Computed values

r²SCAN+rVV10 predicts that Na2VSe2 (P-3m1) has a mean atomic volume of 22 Å^3/atom.
r2SCAN predicts that Mg5In (P4/mmm) has a density ρ of 2.92 g/cm³, a formation energy ΔEcp relative to the most competing phases of 7 meV/atom, a cohesive energy per atom of 1.89 eV atom⁻¹ and a Fermi-level density of states of 0.39 per eV per atom.